Computed values

Within HSE06, Rb₃CsSe₁₂ in P1 is found to have an average bond length from Rb to its 11 closest atoms of 3.863 Å.